Computed values

Pb3SnTe4 (R-3m), Se substituting for Te (next to 3 Pb and 3 Sn), 1 in 16; PBEsol; ΔE_sub -0.2 eV
Al₆AgNiRu₂ (C2, no. 5), substitutional silicon on the aluminum site (site 4 of 6), site fraction 1/18; r²SCAN; ΔE_sub 1.2 eV